We ran r2SCAN on an H atom (of a hydroxyl; nearest O at 0.979 and 2.06 Å; its O has Zn at 2.03 Å (which has 4 O), Zn at 2.05 Å (5 O), In at 2.26 Å (5 O)) at interstitial H (charge +1; as a hydroxyl; nearest metals Zn at 2.3 Å, Zn at 2.4 Å, Zn at 2.4 Å, In at 2.5 Å and Ga at 3.0 Å) in amorphous phase of In-Ga-Zn-O with 4:2:3 cation stoichiometry (remark: such values missed their lab check, which had only other elements; a learned potential made the glass) and found that its ²H quadrupolar coupling constant (C_Q) is 0.252 MHz and its electric field gradient asymmetry parameter is 0.02.
When Ce-substituted Hf0.5Zr0.5O2 (monoclinic, P21/c) with a Ce cation fraction of 3.12% (σ = 0, single SQS configuration, Zr16Hf15CeO64) is calculated with HSE06 on r²SCAN+rVV10 geometries (remark: not checked against measurements), the relative energy with respect to the ferroelectric Pca2_1 phase is -58.9 meV per formula unit.
We ran r2SCAN on substitutional Pd on the Hf site in m-HfO2 (total magnetic moment 0 μB for q = 0 and 1 μB for q = -1) (remark: the host also self-traps holes; such values missed their lab check) and found that its free-to-bound emission linewidth at 0 K (hole capture in charge state -1) is 0.51 eV.
When AlCl2 on Al/Rh-terminated RhAl(110) is calculated with optB88-vdW//rev-vdW-DF2 (remark: the same calculation in rev-vdW-DF2 missed its lab check), the formation energy relative to Al(s), HCl(g) and H2(g) is -4.04 eV.
When glide on (111) with slip vector 1/2[1-10] in BN (F-43m) (on the shuffle plane, electron density ne = 2×10²⁰ /cm³ (free carriers)) is calculated with r2SCAN, the magnitude of the slip vector is 2.552 Å.
When an F atom (bonded to Al of the surface; accepting an H bond from F, accepting 2 H bonds from N) of reacted F2 (split into HF (with H from the slab, with no bond to the surface) and F (on Al)) on AlN(0001) with 75% NH2 and 25% NH3 on the top-layer Al sites (adsorbed at a surface density of 1.00 × 10¹⁴ per cm²) is calculated with HSE06 ΔSCF on r²SCAN+rVV10 geometries (remark: its lab check passed, but had no case like this; the slab has an unscreened polarization field; the slab's own field lowers the top's lines by roughly 0.55 eV against the substrate's; other products may be lower), the F 1s BE (vs. E_vac of the adsorbate-free surface, one-point calibration to experiment) is 689.50 eV.
We ran PBEsol on the band of the bend of OH bonded to two Al (the highest in wavenumber of 3 such; 4 modes per cell) at the reacting site before the step O-H* + O-HfCl3* → (O)2HfCl2* + HCl (earlier: HfCl4 binds at O-H and loses Cl as HCl) on hydroxylated alpha-Al2O3 (0001) carrying 15.3 × 10¹⁴ bridging OH/cm² (cell covering 1.4 square nanometres) (remark: such values missed their lab check in r2SCAN+rVV10) and found that its intensity-weighted mean harmonic frequency is 925 1/cm.
When the vacancy-mediated Al self-diffusion jump in YAl2 (Fd-3m) (jump vector (0, -0.25, 0.25) in fractional coordinates, jump length 2.78 Å) is calculated with RPBE + a wind-force scattering model (remark: the same calculation in r2SCAN missed its lab check; its sign is often wrong in transition metals), the electron-wind coefficient K = Z*_wind ρ for current along the jump (negative for a push along the electron flow) is -208 μΩ-cm.